HSEsol gives a two-dimensional (2D) nanosheet of WSeTe (remark: doubtful) a CBM depth below vacuum of 3.73 eV. PBEsol gives the (100) surface of Sr2MgWO6 (I4/m) (11.1 Å film) a CBM depth below vacuum of 3.59 eV. PBEsol gives the (100) surface of Ga4AlAs5 (Imm2) (8.1 Å film) a CBM depth below vacuum of 4.08 eV. PBE predicts that the (110) surface of rock-salt SnTe (Fm-3m) (9.0 Å film) has a CBM depth below vacuum of 3.95 eV. Experiment gives SnTe (cubic, Fm-3m) an electron affinity of 4.5 eV (298 K). PBE gives ordered Si0.5Ge0.5(10-10) (#186) (13.6 Å film with H-terminated surfaces) a CBM depth below vacuum of 3.72 eV. LDA gives a sheet of BiSbSeTe2 (remark: doubtful) a CBM depth below vacuum of 4.45 eV. PBE0@PBE predicts that AlGaIn4N6(010) (#8) (d_slab = 15.3 Å) has a CBM depth below vacuum of 4.03 eV. SCAN predicts that the (11-20) surface of Mg2PBr (R3m) (8.5 Å film) has a CBM depth below vacuum of 3.86 eV. r²SCAN+D3(BJ) gives a two-dimensional (2D) nanosheet of 6H-cadmium iodide (#164) (1-layer) a CBM depth below vacuum of 3.72 eV. LDA predicts that Al2NP(11-20) (#156) (d_slab = 5.2 Å) has a CBM depth below vacuum of 4.09 eV. PBE predicts that GaIn2As3(11-20) (#156) (d_slab = 4.3 Å) has a CBM depth below vacuum of 3.66 eV. HSE03 gives a neutral Ge vacancy in a sheet of GeS (32-atom cell) a CBM depth below vacuum of 4.92 eV.